formula; space group; functional; volume [Å³ per atom]
AuSrGe; P-6m2, hexagonal; r²SCAN; 25.3